Relaxed structures from a DFT study of these cases:
- tricarbonyl(trimethylenemethane)ruthenium adsorbed on a full inhibitor layer of iodoethane (bound by EtI → C2H5* + I*; 1.7 per nm²) on bare TiN(100)
- the reaction Ru(tmm)(CO)3 → Ru(tmm)(CO)2* + CO* (Ru(tmm)(CO)3 = tricarbonyl(trimethylenemethane)ruthenium) at a full inhibitor layer of iodoethane (bound by EtI → C2H5* + I*; 1.7 per nm²) on bare TiN(100)
- tricarbonyl(trimethylenemethane)ruthenium adsorbed on a full inhibitor layer of iodoethane (bound by EtI → C2H5* + I*; 1.7 per nm²), less one molecule per cell, on bare TiN(100)
- the reaction Ru(tmm)(CO)3 → Ru(tmm)(CO)2* + CO* (Ru(tmm)(CO)3 = tricarbonyl(trimethylenemethane)ruthenium) at a full inhibitor layer of iodoethane (bound by EtI → C2H5* + I*; 1.7 per nm²), less one molecule per cell, on bare TiN(100)

They can include metastable forms and reference structures, such as a clean host or a free molecule. Learned potentials proposed many of the starting structures, and made any amorphous part.

A slab (C13H21I3N80O3RuTi80), relaxed in r2SCAN+rVV10 with the first 80 atoms held:
201
Lattice="13.3585 0 0 0 13.3585 0 0 0 25" pbc="T T F"
N 0 0 6
N 6.679 0 6
Ti 4.676 0.668 6
Ti 11.355 0.668 6
N 2.672 1.336 6
N 9.351 1.336 6
Ti 0.668 2.004 6
Ti 7.347 2.004 6
N 5.343 2.672 6
N 12.023 2.672 6
Ti 3.34 3.34 6
Ti 10.019 3.34 6
N 1.336 4.008 6
N 8.015 4.008 6
Ti 6.011 4.676 6
Ti 12.691 4.676 6
N 4.008 5.343 6
N 10.687 5.343 6
Ti 2.004 6.011 6
Ti 8.683 6.011 6
N 0 6.679 6
N 6.679 6.679 6
Ti 4.676 7.347 6
Ti 11.355 7.347 6
N 2.672 8.015 6
N 9.351 8.015 6
Ti 0.668 8.683 6
Ti 7.347 8.683 6
N 5.343 9.351 6
N 12.023 9.351 6
Ti 3.34 10.019 6
Ti 10.019 10.019 6
N 1.336 10.687 6
N 8.015 10.687 6
Ti 6.011 11.355 6
Ti 12.691 11.355 6
N 4.008 12.023 6
N 10.687 12.023 6
Ti 2.004 12.691 6
Ti 8.683 12.691 6
Ti 0 0 8.112
Ti 6.679 0 8.112
N 4.676 0.668 8.112
N 11.355 0.668 8.112
Ti 2.672 1.336 8.112
Ti 9.351 1.336 8.112
N 0.668 2.004 8.112
N 7.347 2.004 8.112
Ti 5.343 2.672 8.112
Ti 12.023 2.672 8.112
N 3.34 3.34 8.112
N 10.019 3.34 8.112
Ti 1.336 4.008 8.112
Ti 8.015 4.008 8.112
N 6.011 4.676 8.112
N 12.691 4.676 8.112
Ti 4.008 5.343 8.112
Ti 10.687 5.343 8.112
N 2.004 6.011 8.112
N 8.683 6.011 8.112
Ti 0 6.679 8.112
Ti 6.679 6.679 8.112
N 4.676 7.347 8.112
N 11.355 7.347 8.112
Ti 2.672 8.015 8.112
Ti 9.351 8.015 8.112
N 0.668 8.683 8.112
N 7.347 8.683 8.112
Ti 5.343 9.351 8.112
Ti 12.023 9.351 8.112
N 3.34 10.019 8.112
N 10.019 10.019 8.112
Ti 1.336 10.687 8.112
Ti 8.015 10.687 8.112
N 6.011 11.355 8.112
N 12.691 11.355 8.112
Ti 4.008 12.023 8.112
Ti 10.687 12.023 8.112
N 2.004 12.691 8.112
N 8.683 12.691 8.112
N 0.003 0.007 10.244
N 6.684 -0.001 10.243
Ti 4.667 0.659 10.23
Ti 11.333 0.65 10.227
N 2.671 1.337 10.243
N 9.354 1.346 10.246
Ti 0.681 2.037 10.22
Ti 7.354 1.997 10.237
N 12.024 2.672 10.242
Ti 3.318 3.344 10.23
Ti 10.032 3.38 10.224
N 1.334 4.013 10.24
N 8.015 4.007 10.242
Ti 6.02 4.696 10.23
Ti 12.702 4.686 10.234
N 4.009 5.342 10.246
N 10.694 5.347 10.237
Ti 2.001 6.002 10.233
Ti 8.695 6.009 10.226
N 0.001 6.684 10.246
Ti 11.342 7.315 10.23
Ti 4.651 7.355 10.225
N 2.67 8.008 10.236
Ti 0.702 8.67 10.225
Ti 7.343 8.657 10.242
N 12.026 9.341 10.25
Ti 3.341 10.005 10.223
Ti 10.017 10.041 10.233
N 1.335 10.687 10.242
Ti 5.995 11.364 10.234
Ti 12.673 11.358 10.213
Ti 2.027 12.686 10.221
Ti 8.704 12.683 10.244
N 5.341 2.674 10.251
N 6.677 6.681 10.27
N 9.352 8.021 10.25
N 5.346 9.349 10.25
N 8.008 10.682 10.256
N 4.007 12.017 10.264
N 10.687 12.022 10.26
Ti 6.679 0.003 12.243
Ti 12.033 2.68 12.228
Ti 8.008 4.017 12.239
Ti 4.02 5.342 12.245
Ti 12.017 9.378 12.245
Ti 1.349 10.691 12.242
Ti 13.345 13.345 12.234
N 4.675 0.665 12.341
N 11.368 0.683 12.337
Ti 2.663 1.333 12.257
Ti 9.366 1.336 12.277
N 0.658 2.001 12.333
Ti 5.349 2.663 12.274
N 3.346 3.341 12.342
N 10.031 3.356 12.339
N 6.008 4.657 12.322
N 2.003 5.997 12.329
N 8.688 6.012 12.324
Ti -0.001 6.686 12.258
N 4.658 7.352 12.326
N 11.366 7.357 12.339
Ti 9.353 8.012 12.258
N 0.664 8.695 12.334
Ti 5.342 9.346 12.252
N 3.334 9.993 12.314
N 10.015 10.004 12.341
Ti 8.015 10.687 12.284
N 12.72 11.35 12.291
N 6.007 11.355 12.335
N 1.981 12.701 12.312
N 7.355 2.009 12.365
N 12.694 4.678 12.358
Ti 6.675 6.678 12.419
N 7.346 8.689 12.365
Ti 4.006 12.033 12.401
Ti 10.697 12.017 12.393
N 8.683 12.696 12.37
Ti 1.349 3.997 12.537
Ti 10.683 5.344 12.543
Ti 2.669 8.018 12.538
O 9.586 1.608 14.632
H 2.764 1.987 14.649
H 0.591 6.596 14.599
C 2.412 7.825 14.638
O 5.377 2.293 14.718
C 1.485 3.77 14.662
C 10.558 5.514 14.665
H 9.529 7.444 14.771
O 7.556 11.01 14.794
H 3.146 7.069 14.949
H 1.061 1.659 15.014
H 2.229 4.512 14.985
H 9.7 4.89 14.951
H 0.327 8.31 15.014
H 0.529 4.082 15.104
H 11.451 5.035 15.092
C 1.019 7.472 15.131
H 11.273 7.532 15.082
H 2.744 8.777 15.075
C 8.739 1.118 15.249
C 6.025 1.488 15.236
C 1.867 2.383 15.158
I 6.476 6.457 15.181
C 10.384 6.916 15.231
I 11.171 11.745 15.169
I 3.626 11.865 15.161
C 7.363 12.038 15.273
Ru 7.274 0.385 16.17
H 2.132 2.354 16.222
H 0.99 7.174 16.185
H 10.154 6.918 16.302
H 5.036 0.321 17.94
H 5.837 12.027 17.94
C 5.948 13.102 17.883
C 7.303 1.739 17.951
H 6.426 2.369 18.033
H 8.308 11.852 18.028
C 8.354 12.931 17.956
H 9.333 0.016 18.083
H 8.257 2.23 18.095
C 7.187 0.344 18.256

A slab (C13H21I3N80O3RuTi80), relaxed in r2SCAN+rVV10 with the first 80 atoms held:
201
Lattice="13.3585 0 0 0 13.3585 0 0 0 25" pbc="T T F"
N 0 0 6
N 6.679 0 6
Ti 4.676 0.668 6
Ti 11.355 0.668 6
N 2.672 1.336 6
N 9.351 1.336 6
Ti 0.668 2.004 6
Ti 7.347 2.004 6
N 5.343 2.672 6
N 12.023 2.672 6
Ti 3.34 3.34 6
Ti 10.019 3.34 6
N 1.336 4.008 6
N 8.015 4.008 6
Ti 6.011 4.676 6
Ti 12.691 4.676 6
N 4.008 5.343 6
N 10.687 5.343 6
Ti 2.004 6.011 6
Ti 8.683 6.011 6
N 0 6.679 6
N 6.679 6.679 6
Ti 4.676 7.347 6
Ti 11.355 7.347 6
N 2.672 8.015 6
N 9.351 8.015 6
Ti 0.668 8.683 6
Ti 7.347 8.683 6
N 5.343 9.351 6
N 12.023 9.351 6
Ti 3.34 10.019 6
Ti 10.019 10.019 6
N 1.336 10.687 6
N 8.015 10.687 6
Ti 6.011 11.355 6
Ti 12.691 11.355 6
N 4.008 12.023 6
N 10.687 12.023 6
Ti 2.004 12.691 6
Ti 8.683 12.691 6
Ti 0 0 8.112
Ti 6.679 0 8.112
N 4.676 0.668 8.112
N 11.355 0.668 8.112
Ti 2.672 1.336 8.112
Ti 9.351 1.336 8.112
N 0.668 2.004 8.112
N 7.347 2.004 8.112
Ti 5.343 2.672 8.112
Ti 12.023 2.672 8.112
N 3.34 3.34 8.112
N 10.019 3.34 8.112
Ti 1.336 4.008 8.112
Ti 8.015 4.008 8.112
N 6.011 4.676 8.112
N 12.691 4.676 8.112
Ti 4.008 5.343 8.112
Ti 10.687 5.343 8.112
N 2.004 6.011 8.112
N 8.683 6.011 8.112
Ti 0 6.679 8.112
Ti 6.679 6.679 8.112
N 4.676 7.347 8.112
N 11.355 7.347 8.112
Ti 2.672 8.015 8.112
Ti 9.351 8.015 8.112
N 0.668 8.683 8.112
N 7.347 8.683 8.112
Ti 5.343 9.351 8.112
Ti 12.023 9.351 8.112
N 3.34 10.019 8.112
N 10.019 10.019 8.112
Ti 1.336 10.687 8.112
Ti 8.015 10.687 8.112
N 6.011 11.355 8.112
N 12.691 11.355 8.112
Ti 4.008 12.023 8.112
Ti 10.687 12.023 8.112
N 2.004 12.691 8.112
N 8.683 12.691 8.112
N 0.003 0.008 10.244
N 6.684 -0.001 10.244
Ti 4.666 0.659 10.231
Ti 11.333 0.651 10.228
N 2.671 1.337 10.243
N 9.354 1.347 10.245
Ti 0.68 2.037 10.221
Ti 7.354 1.997 10.238
N 5.341 2.673 10.25
N 12.024 2.672 10.242
Ti 3.318 3.345 10.231
Ti 10.031 3.378 10.226
N 1.334 4.012 10.24
N 8.015 4.007 10.243
Ti 6.02 4.695 10.229
Ti 12.703 4.686 10.235
N 4.009 5.342 10.246
N 10.694 5.347 10.239
Ti 2.001 6.002 10.233
Ti 8.694 6.01 10.227
N 0.001 6.684 10.246
Ti 11.342 7.316 10.231
Ti 4.651 7.356 10.226
N 2.67 8.008 10.237
N 9.352 8.02 10.25
Ti 0.702 8.67 10.225
Ti 7.345 8.656 10.244
N 12.026 9.342 10.249
Ti 3.342 10.005 10.223
Ti 10.016 10.039 10.232
N 1.334 10.687 10.243
Ti 5.994 11.364 10.234
Ti 12.672 11.359 10.213
Ti 2.027 12.686 10.222
Ti 8.705 12.685 10.245
N 6.676 6.68 10.269
N 5.348 9.35 10.251
N 8.007 10.682 10.256
N 4.007 12.017 10.263
N 10.686 12.021 10.259
Ti 6.679 0.002 12.244
Ti 12.033 2.68 12.229
Ti 8.008 4.018 12.24
Ti 4.02 5.342 12.247
Ti 12.017 9.378 12.243
Ti 1.347 10.692 12.241
Ti 13.345 13.346 12.234
N 4.675 0.665 12.341
N 11.368 0.683 12.339
Ti 2.663 1.333 12.255
Ti 9.366 1.336 12.278
N 0.658 2.001 12.333
Ti 5.348 2.664 12.275
N 3.347 3.341 12.341
N 10.031 3.357 12.343
N 6.007 4.655 12.316
N 2.004 5.998 12.329
N 8.685 6.011 12.322
Ti 0.001 6.686 12.257
N 4.657 7.354 12.326
N 11.37 7.359 12.332
Ti 9.353 8.01 12.262
N 0.663 8.696 12.332
Ti 5.342 9.347 12.253
N 3.333 9.995 12.315
N 10.015 10.004 12.338
Ti 8.015 10.687 12.278
N 6.008 11.356 12.338
N 12.719 11.35 12.294
N 1.981 12.701 12.314
N 7.355 2.009 12.366
N 12.694 4.678 12.361
Ti 6.674 6.677 12.416
N 7.345 8.688 12.37
Ti 4.004 12.033 12.402
Ti 10.696 12.017 12.394
N 8.681 12.696 12.372
Ti 1.349 3.998 12.536
Ti 10.686 5.346 12.537
Ti 2.668 8.019 12.537
O 9.586 1.606 14.628
H 2.767 1.985 14.641
H 0.594 6.57 14.587
H 9.398 7.46 14.649
C 2.394 7.829 14.636
O 5.368 2.329 14.693
C 1.489 3.769 14.662
C 10.55 5.594 14.656
O 7.504 11.041 14.852
H 1.065 1.656 15.014
H 2.236 4.509 14.982
H 9.739 4.922 14.972
H 3.134 7.082 14.955
H 11.131 7.668 15.002
H 0.296 8.282 14.993
H 0.536 4.081 15.109
H 11.474 5.206 15.105
C 1 7.456 15.118
H 2.71 8.784 15.078
C 6.014 1.532 15.226
C 1.872 2.38 15.155
I 6.436 6.415 15.18
C 10.275 7.007 15.151
I 11.139 11.732 15.174
I 3.636 11.871 15.165
C 8.731 1.139 15.251
C 7.324 12.077 15.315
Ru 7.256 0.443 16.183
H 2.142 2.35 16.217
H 10.007 7.049 16.213
H 0.967 7.162 16.173
H 5.013 0.437 17.948
C 7.293 1.831 17.933
C 5.92 13.207 17.904
H 6.422 2.471 17.997
H 5.798 12.135 17.983
C 8.324 13.015 17.985
H 9.307 0.094 18.104
H 8.252 2.316 18.067
H 8.267 11.938 18.079
C 7.164 0.444 18.268

A slab (C6H15I3N80Ti80), relaxed in r2SCAN+rVV10 with the first 80 atoms held:
184
Lattice="13.3585 0 0 0 13.3585 0 0 0 25" pbc="T T F"
N 0 0 6
N 6.679 0 6
Ti 4.676 0.668 6
Ti 11.355 0.668 6
N 2.672 1.336 6
N 9.351 1.336 6
Ti 0.668 2.004 6
Ti 7.347 2.004 6
N 5.343 2.672 6
N 12.023 2.672 6
Ti 3.34 3.34 6
Ti 10.019 3.34 6
N 1.336 4.008 6
N 8.015 4.008 6
Ti 6.011 4.676 6
Ti 12.691 4.676 6
N 4.008 5.343 6
N 10.687 5.343 6
Ti 2.004 6.011 6
Ti 8.683 6.011 6
N 0 6.679 6
N 6.679 6.679 6
Ti 4.676 7.347 6
Ti 11.355 7.347 6
N 2.672 8.015 6
N 9.351 8.015 6
Ti 0.668 8.683 6
Ti 7.347 8.683 6
N 5.343 9.351 6
N 12.023 9.351 6
Ti 3.34 10.019 6
Ti 10.019 10.019 6
N 1.336 10.687 6
N 8.015 10.687 6
Ti 6.011 11.355 6
Ti 12.691 11.355 6
N 4.008 12.023 6
N 10.687 12.023 6
Ti 2.004 12.691 6
Ti 8.683 12.691 6
Ti 0 0 8.112
Ti 6.679 0 8.112
N 4.676 0.668 8.112
N 11.355 0.668 8.112
Ti 2.672 1.336 8.112
Ti 9.351 1.336 8.112
N 0.668 2.004 8.112
N 7.347 2.004 8.112
Ti 5.343 2.672 8.112
Ti 12.023 2.672 8.112
N 3.34 3.34 8.112
N 10.019 3.34 8.112
Ti 1.336 4.008 8.112
Ti 8.015 4.008 8.112
N 6.011 4.676 8.112
N 12.691 4.676 8.112
Ti 4.008 5.343 8.112
Ti 10.687 5.343 8.112
N 2.004 6.011 8.112
N 8.683 6.011 8.112
Ti 0 6.679 8.112
Ti 6.679 6.679 8.112
N 4.676 7.347 8.112
N 11.355 7.347 8.112
Ti 2.672 8.015 8.112
Ti 9.351 8.015 8.112
N 0.668 8.683 8.112
N 7.347 8.683 8.112
Ti 5.343 9.351 8.112
Ti 12.023 9.351 8.112
N 3.34 10.019 8.112
N 10.019 10.019 8.112
Ti 1.336 10.687 8.112
Ti 8.015 10.687 8.112
N 6.011 11.355 8.112
N 12.691 11.355 8.112
Ti 4.008 12.023 8.112
Ti 10.687 12.023 8.112
N 2.004 12.691 8.112
N 8.683 12.691 8.112
N 0.005 0.007 10.248
N 6.682 -0.001 10.245
Ti 4.659 0.65 10.223
Ti 11.339 0.647 10.223
N 2.669 1.337 10.246
N 9.354 1.346 10.249
Ti 0.679 2.035 10.226
Ti 7.354 1.998 10.228
N 5.34 2.675 10.244
N 12.022 2.671 10.247
Ti 3.309 3.347 10.224
Ti 10.032 3.382 10.227
N 1.333 4.013 10.243
N 8.016 4.006 10.244
Ti 6.026 4.709 10.221
Ti 12.705 4.683 10.236
N 4.009 5.344 10.245
N 10.694 5.344 10.243
Ti 2.001 6.004 10.234
Ti 8.695 6.005 10.229
N 0.001 6.683 10.246
Ti 11.341 7.31 10.229
Ti 4.647 7.36 10.226
N 2.67 8.011 10.238
N 9.353 8.018 10.248
Ti 7.344 8.647 10.24
Ti 0.704 8.67 10.223
N 12.029 9.341 10.247
Ti 3.344 10.011 10.228
Ti 10.026 10.038 10.223
N 1.333 10.689 10.246
N 8.007 10.678 10.249
Ti 5.988 11.365 10.228
Ti 12.668 11.363 10.22
Ti 2.029 12.688 10.23
Ti 8.706 12.68 10.224
N 6.676 6.682 10.269
N 5.348 9.351 10.253
N 4.005 12.016 10.266
N 10.687 12.021 10.257
Ti 9.348 1.324 12.248
Ti 5.353 2.669 12.225
Ti 12.025 2.677 12.237
Ti 8.01 4.012 12.246
Ti 4.018 5.345 12.244
Ti 12.015 9.374 12.235
Ti 1.345 10.691 12.239
Ti 8.028 10.687 12.245
Ti 13.345 13.346 12.239
Ti 6.67 13.357 12.245
N 4.679 0.682 12.339
N 11.359 0.686 12.335
Ti 2.669 1.334 12.265
N 0.656 2 12.337
N 3.356 3.343 12.334
N 6.006 4.652 12.311
N 2.006 6 12.33
N 8.684 6.009 12.321
Ti 0.005 6.685 12.258
N 4.656 7.357 12.321
N 11.372 7.359 12.326
Ti 9.352 8.008 12.261
N 0.663 8.696 12.328
Ti 5.346 9.352 12.259
N 3.333 10.002 12.329
N 10.018 10.003 12.331
N 6.028 11.35 12.331
N 12.707 11.351 12.328
N 1.987 12.697 12.342
N 8.669 12.695 12.337
N 7.348 2.003 12.383
N 10.023 3.34 12.376
N 12.694 4.676 12.366
Ti 6.675 6.677 12.428
N 7.351 8.691 12.365
Ti 4.011 12.034 12.43
Ti 10.689 12.024 12.416
Ti 1.347 3.996 12.54
Ti 2.67 8.023 12.544
Ti 10.686 5.35 12.55
H 2.932 2.058 14.634
H 0.616 6.557 14.598
H 9.366 7.506 14.607
C 2.392 7.85 14.641
C 1.526 3.745 14.655
C 10.548 5.656 14.655
H 1.243 1.602 14.962
H 2.224 4.526 14.989
H 9.751 4.98 14.992
H 3.145 7.117 14.963
H 11.098 7.748 14.964
H 0.285 8.265 14.997
C 1.997 2.377 15.132
H 0.555 3.99 15.105
H 11.479 5.296 15.113
C 10.251 7.076 15.119
C 1.005 7.453 15.124
H 2.694 8.81 15.082
I 6.423 6.452 15.16
I 4.036 11.97 15.17
I 10.742 11.98 15.165
H 2.242 2.343 16.198
H 9.975 7.136 16.177
H 0.979 7.166 16.182

A slab (C13H21I3N80O3RuTi80), relaxed in r2SCAN+rVV10 with the first 80 atoms held:
201
Lattice="13.3585 0 0 0 13.3585 0 0 0 25" pbc="T T F"
N 0 0 6
N 6.679 0 6
Ti 4.676 0.668 6
Ti 11.355 0.668 6
N 2.672 1.336 6
N 9.351 1.336 6
Ti 0.668 2.004 6
Ti 7.347 2.004 6
N 5.343 2.672 6
N 12.023 2.672 6
Ti 3.34 3.34 6
Ti 10.019 3.34 6
N 1.336 4.008 6
N 8.015 4.008 6
Ti 6.011 4.676 6
Ti 12.691 4.676 6
N 4.008 5.343 6
N 10.687 5.343 6
Ti 2.004 6.011 6
Ti 8.683 6.011 6
N 0 6.679 6
N 6.679 6.679 6
Ti 4.676 7.347 6
Ti 11.355 7.347 6
N 2.672 8.015 6
N 9.351 8.015 6
Ti 0.668 8.683 6
Ti 7.347 8.683 6
N 5.343 9.351 6
N 12.023 9.351 6
Ti 3.34 10.019 6
Ti 10.019 10.019 6
N 1.336 10.687 6
N 8.015 10.687 6
Ti 6.011 11.355 6
Ti 12.691 11.355 6
N 4.008 12.023 6
N 10.687 12.023 6
Ti 2.004 12.691 6
Ti 8.683 12.691 6
Ti 0 0 8.112
Ti 6.679 0 8.112
N 4.676 0.668 8.112
N 11.355 0.668 8.112
Ti 2.672 1.336 8.112
Ti 9.351 1.336 8.112
N 0.668 2.004 8.112
N 7.347 2.004 8.112
Ti 5.343 2.672 8.112
Ti 12.023 2.672 8.112
N 3.34 3.34 8.112
N 10.019 3.34 8.112
Ti 1.336 4.008 8.112
Ti 8.015 4.008 8.112
N 6.011 4.676 8.112
N 12.691 4.676 8.112
Ti 4.008 5.343 8.112
Ti 10.687 5.343 8.112
N 2.004 6.011 8.112
N 8.683 6.011 8.112
Ti 0 6.679 8.112
Ti 6.679 6.679 8.112
N 4.676 7.347 8.112
N 11.355 7.347 8.112
Ti 2.672 8.015 8.112
Ti 9.351 8.015 8.112
N 0.668 8.683 8.112
N 7.347 8.683 8.112
Ti 5.343 9.351 8.112
Ti 12.023 9.351 8.112
N 3.34 10.019 8.112
N 10.019 10.019 8.112
Ti 1.336 10.687 8.112
Ti 8.015 10.687 8.112
N 6.011 11.355 8.112
N 12.691 11.355 8.112
Ti 4.008 12.023 8.112
Ti 10.687 12.023 8.112
N 2.004 12.691 8.112
N 8.683 12.691 8.112
N 0.005 0.005 10.241
Ti 4.675 0.68 10.25
Ti 11.329 0.651 10.234
N 2.672 1.337 10.248
Ti 0.682 2.038 10.211
N 12.022 2.67 10.233
Ti 3.333 3.342 10.242
Ti 10.021 3.369 10.229
N 1.333 4.015 10.234
Ti 12.697 4.686 10.227
N 4.007 5.344 10.243
N 10.692 5.345 10.236
Ti 1.997 6.009 10.239
Ti 8.69 5.996 10.228
N 13.357 6.684 10.247
Ti 11.343 7.322 10.229
Ti 4.649 7.353 10.226
N 2.668 8.009 10.23
N 9.349 8.016 10.243
Ti 0.697 8.668 10.235
Ti 7.337 8.658 10.217
N 5.345 9.353 10.246
Ti 3.337 9.997 10.223
Ti 10.027 10.036 10.219
N 1.336 10.685 10.241
N 8.006 10.686 10.246
Ti 5.985 11.38 10.235
Ti 12.68 11.351 10.203
Ti 2.037 12.682 10.225
Ti 8.699 12.696 10.227
N 6.682 0.005 10.252
N 9.346 1.345 10.262
Ti 7.339 1.999 10.269
N 5.343 2.673 10.258
N 8.011 3.999 10.26
Ti 6.018 4.68 10.262
N 6.676 6.679 10.266
N 12.029 9.34 10.254
N 4.006 12.021 10.267
N 10.689 12.02 10.253
Ti 12.035 2.675 12.213
Ti 4 5.364 12.244
Ti 9.34 8.01 12.242
Ti 5.348 9.359 12.25
Ti 1.343 10.683 12.241
Ti 8.026 10.686 12.246
Ti 13.344 13.348 12.225
Ti 2.658 1.326 12.263
Ti 9.38 1.305 12.323
N 0.652 1.995 12.316
N 3.298 3.352 12.313
N 10.032 3.358 12.332
Ti 8.023 4.027 12.271
N 6.03 4.717 12.339
N 12.694 4.671 12.321
N 8.702 6.009 12.332
Ti 13.353 6.689 12.261
N 4.662 7.356 12.331
N 11.348 7.362 12.336
N 7.351 8.71 12.303
Ti 12.006 9.382 12.271
N 3.329 9.996 12.301
N 10 9.997 12.3
N 6.014 11.347 12.338
N 12.726 11.354 12.265
N 1.983 12.695 12.328
N 8.711 12.67 12.301
Ti 6.654 13.336 12.289
N 4.664 0.662 12.358
N 11.371 0.67 12.371
Ti 5.323 2.707 12.382
N 1.993 6.011 12.357
Ti 6.677 6.692 12.422
N 0.664 8.685 12.36
Ti 4.001 12.03 12.437
Ti 10.708 12 12.371
N 7.359 1.992 12.497
Ti 1.331 3.994 12.532
Ti 10.69 5.352 12.523
Ti 2.671 8.024 12.584
C 4.908 3.569 14.334
H 10.318 2.323 14.363
H 2.752 1.982 14.631
C 1.35 3.685 14.649
C 10.963 5.444 14.646
H 13.047 6.136 14.598
C 2.705 8.052 14.69
C 7.439 12.783 14.734
Ru 7.461 1.321 14.757
C 9.776 1.584 14.945
H 8.616 4.01 14.915
H 3.658 8.548 14.924
H 1.067 1.548 14.964
H 0.338 3.881 15.026
H 11.123 4.416 15.001
H 2.818 7.01 15.023
H 11.85 7.399 14.984
O 7.585 11.669 15.002
C 1.823 2.32 15.13
H 1.982 4.486 15.057
H 10.014 5.782 15.084
C 12.093 6.344 15.124
H 1.422 9.774 15.094
I 11.214 11.28 15.101
H 10.315 0.674 15.181
O 4.575 4.253 15.183
I 6.868 6.994 15.159
I 3.825 11.813 15.155
H 0.612 8.225 15.28
C 1.563 8.739 15.426
C 5.779 1.416 15.599
C 8.173 3.299 15.608
C 8.932 2.148 15.962
H 2.078 2.29 16.195
H 12.344 6.211 16.182
O 4.912 1.494 16.344
H 7.476 3.73 16.315
H 1.746 8.795 16.505
C 8.264 1.196 16.789
H 8.753 0.251 16.994
H 7.567 1.545 17.541
